Calculated properties

| Crystal | Space group | System | Functional | Remark | Result |
|---|---|---|---|---|---|
| N on O's site in amorphous In-Ga-Zn oxide (In:Ga:Zn = 3:1:1) | - | mean over sites | HISS | a learned potential made the glass; not checked against measurements, and a related check on crystals missed; a single hole may be bound too weakly | correlation energy U including structural relaxation 0.17 eV |
| c-In2O3 | - | Ba_In, -1 charge state, on the S6 indium site | PBEsol (partly with r2SCAN force constants) + T-matrix | not checked against measurements; the defect's scattering is probably a little low; a charged defect's resonance can depend on the cell's size; rough, as an atom is too loosely held to be harmonic | lowest resonance frequency in phonon scattering from the phase shifts, including broad resonances 1.2 THz |
| reaction CoCp(CO)2* → CoCp(CO)* + CO* on Co/Si-terminated CoSi(100) precovered with 5.1 CH3 per nm² | - | lateral cell area: 1.56 nm² | harmonic transition-state theory on RPBE//rev-vdW-DF2 | may be too fast, as any rise to the separated fragments isn't counted; the reactant is unbound in this method, so this means little | decadic logarithm of the forward rate coefficient in s⁻¹ at 200 °C 1.3; decadic logarithm of the forward rate coefficient in s⁻¹ at 300 °C 3.4; decadic logarithm of the forward rate coefficient in s⁻¹ at 400 °C 4.9 |
| zinc-blende Si0.5Ge0.5 | F-43m | Fe_Si, an ordered alloy, charge -2, spin 2, about Td symmetry, nucleus: Si with 4 Ge at 2.38 to 2.40 Å, 3.94 Å from the atom with the most spin, mean of 12 alike | PBEsol on HSE06 geometries | a mean over unlike nuclei or directions | net spin within the atom's Voronoi cell 0.024 electrons |
| 2H-WS2 | - | V_W, spin state with total moment 1 μB for defect charge -1 and 2 μB for defect charge -2 | HISS | the spin is unsure; an unsure charge correction | generalized coordinate change ΔQ, charge states -1/-2 1.23 amu^½ Å; largest single-atom relaxation between charge states -1 and -2 0.05 angstrom |
| beta-Si3N4 | - | B_Si-C_N associate, N sublattice position coordinated by 3 Si atoms, mean separation 1.74 Å, total spin magnetization 1 μB (charge state -1), 0 μB (charge state -2), metastable state of the -1 defect | r²SCAN | the pair isn't bound at some charges; such energies were too low in their lab check | photon energy of vertical emission on electron capture at charge -1, if radiative 1.72 eV; E_opt (vertical), electron photoionization to the conduction band from charge -2 3.23 eV; E_em for hole capture at q = -2 (vertical, if radiative) 1.75 eV; vertical photoionization energy for hole emission from charge state -1 3.27 eV |
| ZnO | - | S_O-V_O associate, charge 0, Cs symmetry, local vibrational mode: the highest of 3, in a phonon gap | r²SCAN | - | fraction of the mode's kinetic energy localized on the defect's S atom 0.68; fractional contribution to the mode kinetic energy from a Zn neighbour 2.24 Å away from the S of the defect 0.11; fractional contribution to the mode kinetic energy from a Zn neighbour 2.25 Å away from the S of the defect 0.10; polar angle θ of the displacement relative to c (defect S) 88 deg |
| reaction Zr(N(CH3)2)2(Cp)* → Zr(N(CH3)2)(Cp)* + N(CH3)2* on Al-terminated D023-ZrAl3(110) | - | - | rev-vdW-DF2 | this method missed its lab check | activation energy from the adsorbed reactant 0.81 eV |
| rutile SnO2 | - | Ni_Sn, charge +1, spin 1/2, about C2v symmetry, nucleus: Sn with 6 O at 2.02 to 2.30 Å, 2.3 Å from the atom with the most spin, mean of 2 alike | HSE06 | the isotropic part lacks core polarization | ¹¹⁹Sn isotropic hyperfine parameter 71.9 MHz; anisotropic ¹¹⁹Sn hyperfine coupling constant b (A∥ = a + 2b) 4.92 MHz |
| amorphous indium gallium zinc oxide with an atomic ratio of In:Ga:Zn = 2:3:1 | - | In atom (bonded to 6 O; to 5 O without the defect; 2.96 Å from the defect) at interstitial H (charge -1; as a hydroxyl; nearest metals Ga at 2.5 Å, In at 2.7 Å, In at 2.8 Å, In at 3.0 Å and Ga at 3.0 Å) | r²SCAN | not checked against measurements; a learned potential made the glass; it may ionize in a larger cell; metals trap two of the electrons, and in HSE06 such forms are almost never as stable as charge +1; without the cell's charged background, about 0.2 eV higher per unit of positive charge; with the core hole its sign may differ | initial-state In 1s binding energy relative to the average for indium in the defect-free film -0.40 eV; initial-state ΔBE(In 1s) vs. the same atom without the defect -0.20 eV |
| gaseous Hf(NHMe)(NMe2)3 | - | name: tris(dimethylamido)(methylamido)hafnium | B2GP-PLYP-D3(BJ)//ωB97X-D3(BJ) | not checked against measurements; the ion is at best metastable | electron affinity (adiabatic) -0.72 eV; VDE of the anion 0.25 eV |
| bare α-Al2O3 (0001) substrate | - | surface Al atom (bonded to 3 O, and to I of the adsorbate; 0.4 Å above the adsorbate-free surface's top heavy atom; one of 3 alike) beside intact adsorbed TiI4, adsorbed at an areal density of 0.73/nm² | r2SCAN ΔSCF on r2SCAN+rVV10 geometries | its lab check passed, but had no case like this; partly dissociated, with a bond stretched by over 18%; its calibration, in a metal, may not carry over; at best metastable, as a reacted form is lower | Al 2p3/2 core-level binding energy (CLBE, from the surface's pre-adsorption vacuum level, aligned to one measured peak) 78.74 eV |
| low-cristobalite SiO2 (101) facet terminated by single silanols at 4.9/nm² | - | O atom (in C13H17O4Zr; bonded to C and Zr; accepting 2 H bonds from O) of the adsorbed product of the step O-Zr(MeCp)2(OMe)* + O3 → O-Zr(MeCp)(OMe)(MeCpO3)* (earlier: Zr(MeCp)2Me(OMe) binds at O-H and loses Me as CH4), adsorbed at an areal density of 0.61/nm² | PBEsol ΔSCF on r2SCAN+rVV10 geometries | not checked against measurements; the product may have lower forms | core-level O 1s binding-energy shift (relative to O bonded to C and Zr in gaseous Zr(MeCp)2Me(OMe)) 1.35 eV |
| bare TiN(100) surface | - | F atom (bonded to C; one of 2 alike) of intact adsorbed CF3, adsorbed at an areal density of 0.86/nm² | r2SCAN ΔSCF on r2SCAN+rVV10 geometries | not checked against measurements | F 1s BE shift, initial-state part (adsorbate-free surface WF added, reference: F bonded to H in gas-phase HF) -0.36 eV |
| (000-1)-oriented 4H-SiC in which every outermost carbon atom carries one hydrogen atom | - | etch step (*Si)2CH2 + H(g) → (*Si)CH3 + *Si• (H• breaking the C-Si back bond, from the C side; once the site has reacted with 1 H2), 0.98 nm² slab model | RPBE//r2SCAN+rVV10 | not checked against measurements; on the hexagonally stacked one of this polytype's two terraces | E_ads = E(surface + reactant) − E(surface) − E(reactant) 0.07 eV; E_rxn (product minus isolated reactants) -1.68 eV |
| gaseous SbCl2(OtBu) | - | name: (tert-butoxo)dichloroantimony | ωB97M-V without VV10//ωB97X-D3(BJ) | not checked against measurements | average static electronic dipole polarizability 18.0 Å3 |